With the study of a defect (r²SCAN, along one configuration coordinate), we obtain for an iron dopant on a silicon site in SiO$_{2}$ [#72] a defect luminescence FWHM at 300 K of 0.85 eV and a defect Huang-Rhys factor S of 11.4.